Computed values

* sublimation La2(C4H14NSi2)6(s) → La2(C4H14NSi2)6(g) (C4H14NSi2 has SMILES C[SiH](C)[N-][SiH](C)C), crystalline molecular solid, P-1 symmetry, primitive-cell Z = 2: rev-vdW-DF2 (remark: this method missed its lab check on differences between like compounds) ΔZPVE (solid → vapor) -4.3 kJ mol⁻¹
* the reaction Ni(CH2CHCH2)(Cp)* + H* → Ni(Cp)* + CH3CHCH2* on Ni/Si-terminated NiSi(010) (axes b < a < c): RPBE//rev-vdW-DF2 (remark: a lower path, on which other bonds change too, may exist; the barrier may be far too high, as the path may not begin at the reactant's lowest pose; only an estimate, as no saddle converged) activation energy relative to the separately adsorbed reactants 0.66 eV
* non-crystalline In–Ga–Zn oxide with [In]:[Ga]:[Zn] = 2:1:3, O atom (neighbours Zn at 1.92 Å (which has 4 O), Zn at 2.01 Å (5 O), In at 2.03 Å (6 O), In at 2.54 Å (5 O)), melt-quench model no. 4, without defects: LAK ΔSCF on r²SCAN geometries (remark: not checked against measurements; a learned potential made the glass) ΔBE(O 1s) relative to the O mean in the defect-free film -0.34 eV
* non-crystalline In–Ga–Zn oxide with [In]:[Ga]:[Zn] = 1:4:1, O atom (of a hydroxyl; neighbours Ga at 1.97 Å (which has 5 O), In at 2.15 Å (6 O), Zn at 2.21 Å (5 O); H at 0.997 Å; 1.0 Å from the defect) at interstitial H (charge +1; as a hydroxyl; nearest metals Zn at 2.5 Å, Ga at 2.6 Å, In at 2.6 Å, Ga at 2.8 Å and Ga at 2.8 Å): HSE06 ΔSCF on r²SCAN geometries (remark: a learned potential made the glass; includes a lasting rearrangement of the glass; without the cell's charged background, about 0.2 eV higher per unit of positive charge) ΔBE(O 1s) relative to the O mean in the defect-free film 1.17 eV
* Na2Si2O5 glass, reaction Na-O + NH3 → Na-NH2 + H-O of one molecule with one Na-O bond, single typical site, bond length 2.28 Å, first shell of target Na: 5 O, of leaving O: 1 Si and 3 Na, angles to the bond at O: 86°, 99°, 134°: PBE0-D3(BJ) on r²SCAN+rVV10 geometries (remark: a learned potential made the glass) calculated gamma-point energy gap of the simulation cell before exposure to the molecule 6.20 eV, calculated Γ–Γ gap of the periodic cell at the reactant-complex geometry 5.98 eV, calculated band gap Eg at Γ for the transition structure 4.88 eV, calculated zone-centre energy gap of the cell at the product geometry 4.68 eV
* the gas-phase oxidative addition Ru(PhEt) + HF → RuH(PhEt)F, PhEt: ethylbenzene: ωB97X-V Hirshfeld atomic charge on ruthenium in reactant 1 0.20 e
* a-SiO2 surface, OH coverage 4.1 nm⁻², reaction O-H* + O-Cu(acac)* → (O)2Cu* + Hacac (later ligand exchange; following O-H* + Cu(acac)2 → O-Cu(acac)* + Hacac; the grafted Cu is bonded to one O and one OH of the surface), 1.45 nm² slab cell: r²SCAN+rVV10 (remark: may be largely strain; one patch of a glass that a learned potential made) difference in zero-point energy between the separated products and the reactant state (products minus reactant) 0.00 eV
* gaseous Ga(EtCp)Me, name: (ethylcyclopentadienyl)(methyl)gallium: binary-encounter-Bethe (BEB) theory on Hartree-Fock orbitals with an ωB97M-V threshold (remark: this method missed its lab check) total electron ionization (EI) cross-section maximum 22.3 Å²
* w-AlN, Se_N, spin magnetic moments of 0 and 1 μB in charge states +1 and 0, respectively: DFT-r2SCAN (remark: such values missed their lab check) Franck–Condon shift dFC in charge state +1, from the geometry of charge state 0 1.36 eV, dimensionless Huang–Rhys coupling constant S for the defect relaxing in charge state +1 from its charge 0 geometry 26, ħΩ (charge +1, +1/0 configuration coordinate) 48 meV, ħΩ (charge 0, +1/0 configuration coordinate) 49 meV, full width at half maximum of the emission band at 0 K for hole capture at charge 0 0.66 eV
* reaction Si2Cl6* → 2 SiCl3* on Mo/Si-terminated tetragonal MoSi2(110): RPBE//rev-vdW-DF2 (remark: not checked against measurements) ΔE_rxn (species adsorbed separately) -1.05 eV
* non-crystalline In–Ga–Zn oxide with [In]:[Ga]:[Zn] = 2:1:1, O atom (bonded to 3 In at 2.07 to 2.17 Å), melt-quench model no. 8, without defects: LAK on r²SCAN geometries (remark: such values missed their lab check; a learned potential made the glass) ¹⁷O quadrupolar coupling constant C_Q 5.03 MHz
* SiC (space group P63mc, #186), V substituting for Si at the C-core vacancy-type Frank partial dislocation, 4H polytype, b = 1/4[0001], ξ along ⟨11-20⟩, faulted (0001) plane, lowest-energy core among those searched, 12.3 Å line length per defect: HSE06 on r²SCAN geometries (remark: the same calculation in r2SCAN missed its lab check in Si) defect–dislocation interaction energy at defect charge q = 0, with attraction counted as positive 1.73 eV, defect–dislocation interaction energy at defect charge q = +1, with attraction counted as positive 1.51 eV, defect–dislocation interaction energy at defect charge q = -1, with attraction counted as positive 2.05 eV
* HfZrO4 (space group Pc, #7), Sb_Hf, μ_tot(q = -3) = 0 μB, μ_tot(q = -4) = 1 μB, q = -4 in a metastable atomic configuration: HISS (remark: one charge is never the lowest (negative U); the same atoms are lower as another defect; from an extrapolated curve; such barriers missed their lab check, and real ones can be far lower) classical activation energy for electron capture at charge -3, from the CC diagram 0.31 eV, electron capture barrier from Marcus theory (initial charge state -3) 0.30 eV
* reaction Al(iPr-amd)Cl2* → AlCl2* + iPr-amd* on Al/Cu-terminated η2-CuAl(001) (axes b < c < a), iPr-amd: N,N'-diisopropylacetamidinate: optB88-vdW//rev-vdW-DF2 (remark: the same calculation in rev-vdW-DF2 missed its lab check) activation energy from the adsorbed reactant 0.19 eV, transition-state energy relative to the gas-phase reactant -1.65 eV
* monoclinic HfO2 (space group P21/c), La on Hf's site, charge +2, spin 3/2, about C1 symmetry, nucleus: Hf with 7 O at 2.00 to 2.31 Å, 7.45 Å from the atom with the most spin: r²SCAN on HSE06 geometries (remark: a lower, rearranged state exists) ∫(ρ↑ − ρ↓) dV over the atom's Voronoi cell -0.012 electrons
* BiSbTe3 (space group P2/m, #10), Cr_Sb, ordered phase of the alloy: DFT-HSE06 nearest-neighbour distance dNN of Cr (neighbour: Te), charge 0 2.81 Å, magnitude of the Cr displacement from its lattice site for defect charge 0 0.25 Å, nearest-neighbour distance dNN of Cr (neighbour: Te), charge -1 2.84 Å, magnitude of the Cr displacement from its lattice site for defect charge -1 0.17 Å
* diamond cubic Si (space group Fd-3m, #227), Ga_Si–Cr_i pair, spin magnetic moments of 4 and 5 μB in charge states +1 and 0, respectively: HISS (remark: such values missed their lab check) Franck–Condon shift dFC in charge state +1, from the geometry of charge state 0 0.07 eV, dimensionless Huang–Rhys coupling constant S for the defect relaxing in charge state +1 from its charge 0 geometry 3.4, ħΩ (charge +1, +1/0 configuration coordinate) 20 meV, Franck–Condon shift dFC in charge state 0, from the geometry of charge state +1 0.08 eV, dimensionless Huang–Rhys coupling constant S for the defect relaxing in charge state 0 from its charge +1 geometry 3.7, ħΩ (charge 0, +1/0 configuration coordinate) 21 meV
* the reaction Al(CH3)3* → Al(CH3)2* + CH3* on Al-terminated RuAl(100) precovered with 2.5 (EtCp) per nm², 1.61 nm² cell: r²SCAN+rVV10//rev-vdW-DF2 (remark: the same calculation in rev-vdW-DF2 missed its lab check on clean surfaces' barriers; the layer rearranges into a higher form than its reference, and a lower one may exist; an adsorbed state may be short-lived; the barrier may be far too high, as the path may not begin at the reactant's lowest pose; the saddle has no imaginary mode on a rigid slab; the search may have missed a lower arrangement of the layer) reverse Ea relative to isolated adsorbed products 0.15 eV
* bare (110)-oriented molybdenum surface, surface Mo atom (bonded to 10 Mo, and to F of the adsorbate; 0.2 Å above the adsorbate-free surface's top heavy atom; one of 3 alike) beside intact adsorbed TiF4, coverage 0.89 × 10¹⁴ cm⁻²: r²SCAN ΔSCF on r²SCAN+rVV10 geometries (remark: its lab check passed, but had no case like this) Mo 3d5/2 core-level binding energy (CLBE, Fermi-level reference, aligned to one measured peak) 228.03 eV, Mo 3d5/2 CLS relative to the substrate component 0.14 eV, initial-state Mo 3d5/2 chemical shift referenced to the substrate signal 0.29 eV, relaxation contribution to the Mo 3d5/2 chemical shift with respect to the substrate peak -0.15 eV
* bare Ta(110), ordered monolayer of the carboxylic acid C19H38O2 (R-COOH → RCOO* + ½ H2, R = octadecyl): optB88-vdW on rev-vdW-DF2 geometries (remark: not checked against measurements; a small difference, which magnifies errors; at one density or more, a carboxylate has bent over, and binds through its carbon too) incremental reaction energy per added molecule (3.72 → 4.35 nm⁻², negative if exothermic) -3.7 eV, incremental reaction energy per added molecule (4.35 → 5.21 nm⁻², negative if exothermic) -4.7 eV
* (111) facet of CdF2, ligand transfer F* + TiCl4 → Cl* + TiFCl3, which hands Cl to a top Cd atom (originally bonded to 7 F), lateral cell area of 1.50 nm²: RPBE//r²SCAN+rVV10 (remark: not checked against measurements) E_ads of the reactant prior to reaction (more negative = stronger binding) 0.14 eV, reaction energy from the separated reactants to the separated products -0.77 eV, ΔE_rxn (separated reactants → adsorbed products, before desorption) -0.54 eV, reaction energy of the product desorption step -0.22 eV
* polar orthorhombic (Pca21) ZrO2 with Se on 1.56% of the anion sites, stress-free, Zr32O63Se cell, uniform polarization reversal through the tetragonal structure: DFT (LDA) (remark: the same calculation in r2SCAN+rVV10 missed its lab check; the tetragonal structure is distorted; real films switch at far lower fields) ideal coercive field from the steepest point of the switching energy profile, forward 12.7 MV/cm, intrinsic switching field from the maximum slope of the energy path, backward 12.9 MV/cm
* wurtzite AlN with Ca on 16.7% of the cation sites and Hf on 16.7% of the cation sites, (0001) film at +2% biaxial strain, one quasi-random Al32Ca8Hf8N48 cell, lowest unconstrained path found for polarization reversal in 48 formula units: r²SCAN+rVV10 transition-state volume per cation 24.60 Å3, axial ratio c/a of the saddle-point configuration 1.492, calculated E_gap (at the transition state) 2.55 eV
* an O vacancy near the interface of amorphous SiO2 on β-Ga2O3(-201), 1.7 Å into the β-Ga2O3 from interface 2, at a site bonded to 3 Ga, Fermi level at the VBM of β-Ga2O3, against O2 molecules: DFT-HSE06 (remark: one site in one model; not checked against measurements) E^f (q = 0) 3.79 eV